DFT results

Dy on AlGaSb2(110) was studied in r2SCAN with HSE06 band edges (remark: this method failed a lab check: a barrier's change between two contacts on one III–V crystal; this method failed a lab check: a barrier's change between two nitrides or other such compounds on Si or Ge; 4f levels left out), where its Schottky barrier height for electrons equals 0.226 eV and its Schottky barrier height for holes equals 0.621 eV. Within r2SCAN+rVV10 with HSE06 band edges, the hexagonal MoN(10-10)/tetragonal Ba2ZnN2(001) contact (remark: this method failed a lab check: a barrier's change between two metals on one substrate) is found to have a Schottky barrier height for electrons of 0.122 eV and a Schottky barrier height for holes of 1.06 eV. Within r2SCAN with HSE06 band edges, the Ag/Ge(111) interface is found to have a Schottky barrier height for electrons of 0.671 eV and a Schottky barrier height for holes of -0.0180 eV. In experiments on Ag on Ge, the Schottky barrier for electrons is 0.54 eV (300 K). Within r2SCAN+rVV10 with HSE06 band edges, the pyrite-type CuS2(100)/rock-salt MgO(100) contact (remark: this method failed a lab check: a barrier's change between two metals on one substrate) is found to have a Schottky barrier height for electrons of 5.58 eV and a Schottky barrier height for holes of 1.12 eV. Fm-3m HfN(100) on F-43m CdTe(110) was studied in r2SCAN+rVV10 with HSE06 band edges (remark: this method failed a lab check: a barrier's change between two metals on one substrate), where its Schottky barrier height for electrons equals 0.706 eV and its Schottky barrier height for holes equals 0.586 eV. Within r2SCAN+rVV10 with HSE06 band edges, P63/mmc C(0001) on R-3m MgCN2(01-12) (remark: this method failed a lab check: a barrier's change between two metals on one substrate) is found to have a Schottky barrier height for electrons of 3.52 eV and a Schottky barrier height for holes of 1.50 eV. Within r2SCAN+rVV10 with HSE06 band edges, P6/mmm BaAg5(0001) on P3121 AlAsO4(0001) (remark: this method failed a lab check: a barrier's change between two metals on one substrate) is found to have a Schottky barrier height for electrons of 0.462 eV and a Schottky barrier height for holes of 5.77 eV. Within r2SCAN+rVV10 with HSE06 band edges, I4/mmm MoSi2(110) on I-42d ZnSiAs2(110) (remark: this method failed a lab check: a barrier's change between two metals on one substrate) is found to have a Schottky barrier height for electrons of 1.10 eV and a Schottky barrier height for holes of 0.594 eV. Within r2SCAN+rVV10 with HSE06 band edges, single-layer WSSe (S side down) in contact with TiC(100) (remark: this method failed a lab check: a barrier's change between two contacts, against spectra) is found to have a Schottky barrier height for electrons of 0.593 eV and a Schottky barrier height for holes of 1.34 eV. the hexagonal NbSe2(0001)/orthorhombic RuSb2(110) contact was studied in r2SCAN+rVV10 with HSE06 band edges (remark: this method failed a lab check: a barrier's change between two metals on one substrate), where its Schottky barrier height for electrons equals -0.0876 eV and its Schottky barrier height for holes equals 0.609 eV. Within r2SCAN+rVV10 with HSE06 band edges, the hexagonal Zr5Al3C(0001)/cubic GaAs(111)B contact, coincidence cell 2 (remark: this method failed a lab check: a barrier's change between two metals on one substrate) is found to have a Schottky barrier height for electrons of 0.772 eV and a Schottky barrier height for holes of 0.533 eV. Within r2SCAN+rVV10 with HSE06 band edges, the fcc Al(111)/cubic Ar(111) contact (remark: this method failed a lab check: a barrier's change between two metals on one substrate) is found to have a Schottky barrier height for electrons of 3.46 eV and a Schottky barrier height for holes of 6.95 eV.